formula & space group & case & functional & volume per atom [Å^3/atom] \\
\hline
ordered CuIn$_{0.5}$Ga$_{0.5}$O$_2$ & Pnnm & -1% biaxial strain in the (100) plane & BLYP & 13.4 \\